Tl4Ce3NpS8 (R-3m) | r2SCAN+rVV10 | me* 7.10 m0
RhPt12Sb3 (P4/mmm, #123) | r2SCAN | mean atoms-in-molecules (AIM) basin volume for Rh 13.9 Å³ | mean atoms-in-molecules (AIM) basin volume for Pt 16.8 Å³ | mean atoms-in-molecules (AIM) basin volume for Sb 15.2 Å³
orthorhombic Cu2GeSe3 (Imm2) | r2SCAN | ε″ (interband, 3 eV) 6.3 | ε″ (interband, 5 eV) 8.3
YCu4Au3O12 (Im-3, #204) | r2SCAN shifted to the HSE06 gap | refractive index extrapolated to infinite wavelength 3.41 | electronic dielectric constant 11.6 | refractive index at 589 nm 5.30 | threshold energy for direct absorption of 1 per micrometer 2.15 eV | calculated blueshift of the absorption onset from the bandgap 0.20 eV | threshold energy for direct absorption of 10 per micrometer 2.21 eV
Rh2RuO6 (P42/mnm, #136) | r2SCAN | 11 component of the elastic stiffness tensor in Voigt notation 311 GPa | 12 component of the elastic stiffness tensor in Voigt notation 245 GPa | 13 component of the elastic stiffness tensor in Voigt notation 188 GPa | 33 component of the elastic stiffness tensor in Voigt notation 574 GPa | 44 component of the elastic stiffness tensor in Voigt notation 119 GPa | 66 component of the elastic stiffness tensor in Voigt notation 213 GPa
Hf2WMn3 (R-3m, #166) | r2SCAN | mean atoms-in-molecules (AIM) basin volume for Hf 14.4 Å³ | mean atoms-in-molecules (AIM) basin volume for W 20.3 Å³ | mean atoms-in-molecules (AIM) basin volume for Mn 14.6 Å³
NiRuCuSi (F-43m, #216), 99Ru Mössbauer resonance | r2SCAN | isomer shift at Ru nuclei with respect to a metallic Ru absorber -0.39 mm/s | Ru Mössbauer quadrupole coupling constant e²qQ 0.00 mm/s
GdYbSe3 (Cmcm, #63) | HSE06 | calculated Eg^dir 1.09 eV
LaScO2Se (Cmcm) | r2SCAN shifted to the HSE06 gap | refractive index extrapolated to infinite wavelength 2.41 | electronic dielectric constant 5.81 | refractive index at 589 nm 2.56 | long-wavelength refractive-index anisotropy 0.220 | double refraction for 589 nm light 0.286 | Abbe value 12
RbNd2CuS4 (Cmcm, #63) | r2SCAN | conduction-band density-of-states effective mass 0.84 m0 | effective DOS Nc (T = 300 K) 1.9e+19 cm^-3 | ΔE to next CB 0.00 eV | valence-band hole effective mass 1.9 m0 | hole density-of-states effective mass 2.2 m0 | effective density of states in the valence band at 300 K 8.1e+19 cm^-3
Sc4Ir3Ag (P4/mmm, #123) | r2SCAN | energy width ΔE of the hyperbolic window 0.00 eV | average interband contribution to Im(ε) in the 800–2500 nm range 47
YPtCuAl2 (I4mm, #107) | r2SCAN | modulus of rigidity 33.0 GPa | Young's modulus (Y) 90.6 GPa | transverse contraction ratio 0.37 | crystal density 7.51 g/cm^3 | bulk modulus of elasticity 117 GPa | AU 1.6